a free-standing (112) film of 8 cation layers cut from tetragonal (P42/nmc) HfO2 (indexed on a 3.6 × 3.6 × 5.2 Å cell, with 1 × (O replaced by 2 F) on each face per 36 Å² cell) was studied in PBEsol on r²SCAN+rVV10 geometries (remark: not checked against measurements; it may have no barrier to the lower form; only metastable), where its surface energy γ (mean of both faces, relative to the crystal and free HF and H2O at 0 K) equals 0.30 J m⁻², its energy with respect to the bulk monoclinic (P21/c) phase and isolated HF and H2O molecules at 0 K equals 219.7 meV per cation, its reaction energy relative to the bare film per O replaced by 2 F, consuming HF and releasing H2O (negative if favorable) equals -3.187 eV and its absolute vacuum-level difference between the two surfaces equals 0.02 eV.
a free-standing (010) film of 7 cation layers cut from polar orthorhombic (Pca21) Hf0.5Zr0.5O2 (polar axis c, Hf and Zr in alternate planes, bare) was studied in one-shot HSE06 on r²SCAN+rVV10 orbitals and geometries (remark: not checked against measurements), where its surface energy γ (mean of both faces) equals 1.90 J m⁻², its relative energy with the bulk monoclinic (P21/c) phase set to zero equals 515.3 meV per cation and its bulk energy difference ΔE, parent phase minus monoclinic (P21/c) phase equals 66.1 meV per cation.
Within one-shot HSE06 on r²SCAN+rVV10 orbitals and geometries, a slab model of the orthorhombic Pca21 ZrO2 (111) surface (free-standing, 10 cation layers) (polar axis ∥ c, H2O adsorbed on both sides (4 per side per 46 Å² cell), the positive side losing 1 H⁺ per cell to the negative side) (remark: not checked against measurements) is found to have a surface energy γ (mean of both faces, relative to the crystal and free H2O at 0 K) of -0.18 J m⁻², a total energy referenced to the bulk monoclinic (P21/c) crystal and isolated H2O molecules at T = 0 K of 36.8 meV per cation, a bulk energy difference ΔE, parent phase minus monoclinic (P21/c) phase of 62.4 meV per cation and a H2O adsorption energy per cell relative to the bare film (negative = favorable) of -8.865 eV.